According to HISS+SOC, a (110) surface slab of CuAuYMg (ca. 7 Å thick, outermost gold exchanged for palladium) (remark: doubtful) has an electronic density of states near the Fermi level (within about 0.2 eV) of 0.530 states/eV per atom.
According to HSE06, a (100) surface slab of CuNiLaSi2 (≈8-Å-thick layer, indices in the ordered crystal's lattice basis) has an electronic density of states near the Fermi level (within about 0.2 eV) of 0.432 states/eV per atom.
At the PBEsol level, a (110)-oriented surface of ZnLaCa [I4mm] (12.7 Å thin film) shows an electronic density of states near the Fermi level (within about 0.2 eV) of 1.037 states/eV per atom.
At the HSE12s level, the (0001) surface of V2Ru [P-3m1] (13.3 Å film) shows an electronic density of states near the Fermi level (within about 0.2 eV) of 0.575 states/eV per atom.
At the HLE17 level, SrCaAg2 [P4/mmm] shows an electronic density of states near the Fermi level (within about 0.2 eV) of 0.878 states/eV per atom and an average electron speed at the Fermi level of 4.293 10⁵ m/s.
At the PBEsol level, a (100)-oriented surface of AlMoHf6 [I4/mmm] (4.5 Å thin film) shows an electronic density of states near the Fermi level (within about 0.2 eV) of 1.068 states/eV per atom.
According to HSE06, a (100) surface slab of MoW2Ta3 (≈8-Å-thick layer, indices in the ordered crystal's lattice basis) has an electronic density of states near the Fermi level (within about 0.2 eV) of 0.665 states/eV per atom.
At the HSE03+SOC level, the (110) surface of Sr2MgAg [P4/mmm] (8.3 Å film) (remark: doubtful) shows an electronic density of states near the Fermi level (within about 0.2 eV) of 0.714 states/eV per atom.
At the HISS level, Ga2CuTe4 [I-42m] shows an electronic density of states near the Fermi level (within about 0.2 eV) of 0.400 states/eV per atom.
According to BLYP, PdRhScMg [F-43m] has an electronic density of states near the Fermi level (within about 0.2 eV) of 0.495 states/eV per atom and an average electron speed at the Fermi level of 4.293 10⁵ m/s.
According to HSEsol, a (100)-oriented surface of AlCu2Zr5 [I4/mmm] (10.7 Å thin film) has an electronic density of states near the Fermi level (within about 0.2 eV) of 0.758 states/eV per atom.
At the HSE06 level, a (110)-oriented surface of AuPt3 [Pmmm] (11.4 Å thin film) shows an electronic density of states near the Fermi level (within about 0.2 eV) of 0.981 states/eV per atom.
At the r2SCAN+SOC level, the (100) surface of TaNbC2 [P4/nmm] (6.3 Å film) shows an electronic density of states near the Fermi level (within about 0.2 eV) of 0.418 states/eV per atom.
According to r2SCAN+SOC, a (100)-oriented surface of NbYSi [I4/mmm] (7.9 Å thin film) has an electronic density of states near the Fermi level (within about 0.2 eV) of 1.123 states/eV per atom.
According to HSE06, a (110)-oriented surface of MoW2Nb [F-43m] (4.5 Å thin film) (remark: doubtful) has an electronic density of states near the Fermi level (within about 0.2 eV) of 0.606 states/eV per atom.
According to WC, a (100) surface slab of PdRhLaP2 (≈8-Å-thick layer, indices in the ordered crystal's lattice basis) has an electronic density of states near the Fermi level (within about 0.2 eV) of 0.607 states/eV per atom.
At the HSE06 level, a (100)-oriented surface of SnAlS2 [I4/mcm] (7.8 Å thin film) shows an electronic density of states near the Fermi level (within about 0.2 eV) of 0.288 states/eV per atom.
According to LDA, the (110) surface of Mg4Au3Ga [P4/mmm] (6.9 Å film) (remark: doubtful) has an electronic density of states near the Fermi level (within about 0.2 eV) of 0.344 states/eV per atom.
At the r2SCAN level, Ti2GeSi3 [Pmm2] shows an electronic density of states near the Fermi level (within about 0.2 eV) of 0.432 states/eV per atom.
At the LDA level, a (101)-oriented surface of Ti5Sb3 [I4/mcm] (7.2 Å thin film) shows an electronic density of states near the Fermi level (within about 0.2 eV) of 1.174 states/eV per atom.
At the PBEsol level, a (010)-oriented surface of WUC2 [Pnma] (8.0 Å thin film) shows an electronic density of states near the Fermi level (within about 0.2 eV) of 1.476 states/eV per atom.
At the vdW-DF-cx level, the (100) surface of CaScSe2 [P4/nmm] (7.9 Å film) shows an electronic density of states near the Fermi level (within about 0.2 eV) of 0.425 states/eV per atom.
At the LDA level, NbHfCN [P3m1] shows an electronic density of states near the Fermi level (within about 0.2 eV) of 0.312 states/eV per atom.
At the HSEsol level, a (11-20)-oriented surface of InAuSb [P3m1] (12.2 Å thin film) shows an electronic density of states near the Fermi level (within about 0.2 eV) of 0.384 states/eV per atom.
According to PBEsol, the (110) surface of TiV4Pt5 [P4/mmm] (7.6 Å film) has an electronic density of states near the Fermi level (within about 0.2 eV) of 1.302 states/eV per atom.
At the PBEsol level, a (110)-oriented surface of GaNb [I41/amd] (7.7 Å thin film) shows an electronic density of states near the Fermi level (within about 0.2 eV) of 0.558 states/eV per atom.
At the r2SCAN level, a (100)-oriented surface of AlHf2 [I4/mcm] (13.5 Å thin film) shows an electronic density of states near the Fermi level (within about 0.2 eV) of 0.828 states/eV per atom.
At the HSE06 level, a (100) surface slab of Ni3Sr2 (ca. 8 Å thick, outermost strontium exchanged for barium) (remark: doubtful: the cells may be in different spin or electronic states, so their differences needn't come from the stated change) shows an electronic density of states near the Fermi level (within about 0.2 eV) of 0.236 states/eV per atom.
According to LDA, a (101)-oriented surface of Ni4CaSb2 [I4/mcm] (13.5 Å thin film) has an electronic density of states near the Fermi level (within about 0.2 eV) of 0.749 states/eV per atom.
According to HISS, a (010)-oriented surface of BiRh6Mg5 [Cmmm] (19.8 Å thin film) has an electronic density of states near the Fermi level (within about 0.2 eV) of 0.286 states/eV per atom.
At the r2SCAN level, a (11-20)-oriented surface of GaNiV [P63/mmc] (4.1 Å thin film) shows an electronic density of states near the Fermi level (within about 0.2 eV) of 1.126 states/eV per atom.
According to r2SCAN, Zn3Ni2IrLa3 [P-62m] has an electronic density of states near the Fermi level (within about 0.2 eV) of 0.624 states/eV per atom.